{"formula": "tetragonal CaRhNiGa2", "sg": "I-4m2", "xc": "DFT (PBEsol)", "remark": "doubtful", "Drude plasma frequency for light polarized along c [eV]": 5.265, "product of resistivity and electron mean free path along the c direction [10⁻¹⁶ Ω m²]": 11.57}
{"formula": "rhombohedral Ca2AuO2Br", "sg": "R-3m", "xc": "DFT (r2SCAN)", "remark": "without LO-TO splitting", "highest optical phonon frequency at Γ [cm^-1]": 603}
{"formula": "monoclinic ordered Sn0.5Ge0.5Se2", "sg": "C2/m", "case": "+1.5% biaxial strain in the (100) plane", "xc": "rVV10", "energy relative to the unstrained structure [meV atom⁻¹]": 2.902, "half-trace of the in-plane stress tensor (compression negative) [GPa]": 1.139}
{"formula": "orthorhombic LiZn2GaAl", "sg": "F222", "xc": "r²SCAN+D3(BJ)", "density of states within about 0.4 eV of the Fermi energy [states/eV per atom]": 0.348}
{"formula": "orthorhombic ordered MgS0.2Se0.8", "sg": "Immm", "xc": "DFT (r2SCAN)", "longest Se bond length in the first coordination shell [Å]": 2.753}
{"formula": "CaSnS2", "sg": "P4/nmm", "case": "started as Pmn21", "xc": "DFT-LDA", "V/N [Å³ per atom]": 22.8}
{"formula": "monoclinic Cu2ZrTe3", "sg": "C2/m", "case": "at 6 GPa", "xc": "hybrid DFT (HSE06)", "V/N [Å³ per atom]": 22.9}
{"formula": "Mg3Zn3Se4Te2", "sg": "P3m1", "xc": "PET-OMat-S (machine-learned potential)", "E_f [eV/atom]": -0.88}
{"formula": "trigonal CaFe2As2", "sg": "P-3m1", "xc": "DFT (r2SCAN)", "remark": "not the ground state", "V/N [Å³ per atom]": 19.3}
{"formula": "orthorhombic MgZn2S3", "sg": "Imm2", "xc": "DFT (r2SCAN)", "E_f [eV/atom]": -1.21}
{"formula": "triclinic CuMn2As2O8", "sg": "P-1", "xc": "DFT (PBEsol)", "bulk modulus K [GPa]": 73}
{"formula": "KNCO", "sg": "R3m", "xc": "MACE-MPA-0 (machine-learned potential)", "V/N [Å³ per atom]": 20.3}